crystal & symmetry & system & functional & remark & result \\
\hline
Zr$_{2}$Nb$_{3}$C$_{2}$N$_{3}$ & R3m & - & vdW-DF2 & - & computed bandgap 0.0 eV \\
iron vanadium oxide Fe$_{4}$V$_{2}$O$_{9}$ & P2$_{1}$/c & - & PBE+U & - & cell length a 6.467 Å; b lattice parameter 6.468 Å; length of lattice vector c 8.378 Å; β angle of the conventional unit cell 90.30 ° \\
CdZnS2 & P3m1 & - & vdW-DF-cx & - & cell volume per atom 23 A^3/atom \\
barium zirconium titanium oxide Ba$_{2}$ZrTiO$_{6}$ & Fm$\bar{3}$m & pressurized to 7.5 GPa & rigid-ion Morse (force field) & - & cell volume per atom 13 A^3/atom \\
AgCuS (silver copper sulfide) & Pnma & +0.5% strain applied along the [010] axis & PET-OMAD-S+D3(BJ) (machine-learned potential) & doubtful: it relaxed to a cell whose proportions differ from the given one's by over 8% & E(ε) − E(0) 0.147 meV atom⁻¹; uniaxial stress (tension positive) 0.618 GPa \\
Ru-Al compound Ru$_{2}$Al$_{9}$ & P2$_{1}$/c & - & optB86b-vdW & - & density of states N(E) averaged over approximately E$_{F}$ ± 0.4 eV 0.377 states/eV per atom \\
WV$_{3}$Si$_{2}$Ge$_{2}$ & Pm & - & SevenNet-0 (machine-learned potential) & doubtful: it relaxed to a cell whose proportions differ from the given one's by over 8% & cell volume per atom 15 A^3/atom \\
ordered Al$_{0.75}$Ga$_{0.25}$P & P$\bar{4}$3m & biaxially strained by -0.8% in the (111) plane & DFT-PBE & - & cell volume per atom 21 A^3/atom \\